Computed values

| Compound | System | Functional | Remark | Result |
|---|---|---|---|---|
| gaseous Fe(CO)4(CNMe) | CNMe: methyl isocyanide | PBE0-D3(BJ) | - | shortest Fe-C distance (centre to ligand) 1.779 Å; longest Fe-C distance (centre to ligand) 1.844 Å; intrinsic atomic orbital charge on the central Fe 0.53 e; Bader charge on the central Fe 0.73 e |
| gaseous Fe(CO)4(NCMe)⁻ | doublet, in loosely held pieces, anion of: (acetonitrile)tetracarbonyliron | ωB97X-D3(BJ) | - | shortest Fe-C distance 1.770 Å; Fe-N distance 6.518 Å |
| gaseous FeCp(NH2)⁺ | quartet, cation of: amido(cyclopentadienyl)iron | ωB97X-D3(BJ) | a structure keeps a stray imaginary mode | shortest Fe-C distance (center to ligand) 2.119 Å; longest Fe-C distance (center to ligand) 2.215 Å; Fe-N distance 1.786 Å; Cp-Fe-N angle 177 degrees |
| gaseous FeCpH(CO)2⁻ | doublet, anion of: dicarbonyl(cyclopentadienyl)hydridoiron | ωB97X-D3(BJ) | - | shortest Fe-C distance (center to ligand) 1.768 Å; longest Fe-C distance (center to ligand) 2.350 Å; Fe-H distance (center to ligand) 1.509 Å; C-Fe-C angle 99 degrees; smallest C-Fe-Cp angle 126 degrees; largest C-Fe-Cp angle 127 degrees |
| gaseous Fe(CO)4(PH3)⁺ | doublet, cation of: tetracarbonyl(phosphine)iron | ωB97X-D3(BJ) | - | shortest Fe-C distance (center to ligand) 1.871 Å; longest Fe-C distance (center to ligand) 1.913 Å; Fe-P distance 2.271 Å; smallest C-Fe-C angle 90 degrees; largest C-Fe-C angle 169 degrees; smallest C-Fe-P angle 88 degrees |
| gaseous FeCpH⁺ | quartet, rearranged, cation of: (cyclopentadienyl)hydridoiron | ωB97X-D3(BJ) | - | shortest Fe-C distance 2.135 Å; shortest Fe-H distance 2.540 Å |
| gaseous FeCp(CO)⁺ | quintet, cation of: carbonyl(cyclopentadienyl)iron | ωB97X-D3(BJ) | a ground state's spin is unsure | shortest Fe-C distance (center to ligand) 2.131 Å; longest Fe-C distance (center to ligand) 2.236 Å; C-Fe-Cp angle 176 degrees |
| gaseous Fe(CO)3(OH2)⁺ | quartet, cation of: aquatricarbonyliron | ωB97X-D3(BJ) | a ground state's spin is unsure | shortest Fe-C distance (center to ligand) 2.006 Å; longest Fe-C distance (center to ligand) 2.019 Å; Fe-O distance (center to ligand) 2.098 Å; smallest C-Fe-C angle 109 degrees; largest C-Fe-C angle 110 degrees; smallest C-Fe-O angle 107 degrees |
| gaseous Fe(C6H6)(cod) | cod: 1,5-cyclooctadiene | PBE0-D3(BJ) | - | shortest Fe-C distance (centre to ligand) 2.037 Å; longest Fe-C distance (centre to ligand) 2.092 Å; intrinsic atomic orbital charge on the central Fe 0.71 e; Bader charge on the central Fe 0.72 e |
| gaseous Fe(dmp)3 | dmp: 3-dimethylaminopropyl | PBE0-D3(BJ) | a ground state's spin is unsure | shortest Fe-C distance (centre to ligand) 2.012 Å; longest Fe-C distance (centre to ligand) 2.058 Å; shortest Fe-N distance (centre to ligand) 2.238 Å; longest Fe-N distance (centre to ligand) 2.934 Å; intrinsic atomic orbital charge on the central Fe 1.24 e; Bader charge on the central Fe 1.20 e |
| gaseous Fe(C2H4)(CO)3⁻ | doublet, anion of: tricarbonyl(ethylene)iron | ωB97X-D3(BJ) | - | shortest Fe-C distance (center to ligand) 1.771 Å; longest Fe-C distance (center to ligand) 2.029 Å; smallest C-Fe-C angle 99 degrees; largest C-Fe-C angle 108 degrees; smallest C-Fe-C2H4 angle 106 degrees; largest C-Fe-C2H4 angle 120 degrees |
| gaseous FeCpEt(CO) | name: carbonyl(cyclopentadienyl)(ethyl)iron | ωB97X-D3(BJ) | a ground state's spin is unsure | shortest Fe-C distance (center to ligand) 1.769 Å; longest Fe-C distance (center to ligand) 2.094 Å; C-Fe-C angle 92 degrees; smallest C-Fe-Cp angle 127 degrees; largest C-Fe-Cp angle 129 degrees |
| gaseous Fe(dmbd)(CO)3 | dmbd: 2,3-dimethylbutadiene | PBE0-D3(BJ) | - | shortest Fe-C distance (centre to ligand) 1.759 Å; longest Fe-C distance (centre to ligand) 2.066 Å; intrinsic atomic orbital charge on the central Fe 0.64 e; Bader charge on the central Fe 0.77 e |
| gaseous Fe(EtCp)2 | - | PBE0-D3(BJ) | - | shortest Fe-C distance (centre to ligand) 2.033 Å; longest Fe-C distance (centre to ligand) 2.047 Å; intrinsic atomic orbital charge on the central Fe 0.78 e; Bader charge on the central Fe 0.78 e |
| gaseous Fe(C4H6)(CO)3⁺ | doublet, cation of: (butadiene)tricarbonyliron | ωB97X-D3(BJ) | - | shortest Fe-C distance (center to ligand) 1.877 Å; longest Fe-C distance (center to ligand) 2.204 Å; smallest C-Fe-C angle 95 degrees; largest C-Fe-C angle 96 degrees; smallest C-Fe-C4H6 angle 105 degrees; largest C-Fe-C4H6 angle 128 degrees |
| gaseous Fe(MeCp)2 | - | PBE0-D3(BJ) | - | shortest Fe-C distance (centre to ligand) 2.030 Å; longest Fe-C distance (centre to ligand) 2.039 Å; intrinsic atomic orbital charge on the central Fe 0.79 e; Bader charge on the central Fe 0.78 e |
| gaseous Fe(CO)4(thf) | thf: tetrahydrofuran | PBE0-D3(BJ) | - | shortest Fe-C distance (centre to ligand) 1.749 Å; longest Fe-C distance (centre to ligand) 1.792 Å; Fe-O distance (centre to ligand) 2.063 Å; intrinsic atomic orbital charge on the central Fe 0.57 e; Bader charge on the central Fe 0.80 e |
| gaseous Fe(dmbd)(CO)2⁺ | doublet, cation of: dicarbonyl(2,3-dimethylbutadiene)iron | ωB97X-D3(BJ) | a ground state's spin is unsure | shortest Fe-C distance (center to ligand) 1.856 Å; longest Fe-C distance (center to ligand) 2.205 Å; C-Fe-C angle 94 degrees; C-Fe-dmbd angle 133 degrees |